Simulation summary

| formula | system | theory | remark | NQCC C_Q for ¹⁷O [MHz] |
|---|---|---|---|---|
| amorphous InGaZnO4 of low density (5.24 g/cm³) | O atom (bonded to 1 In and 2 Zn; to 2 In and 1 Zn without the defect; 2.63 Å from the defect) at an O vacancy holding one H (charge +1; as H on metal; the missing O was bonded to 1 In, 1 Ga and 1 Zn; nearest metals In at 2.1 Å, Zn at 2.4 Å, Ga at 3.3 Å, In at 3.5 Å and Zn at 3.7 Å) | HSE06 on r²SCAN geometries | such values missed their lab check; a learned potential made the glass; includes a lasting rearrangement of the glass; the sign means little, as η is near 1 | 4.40 |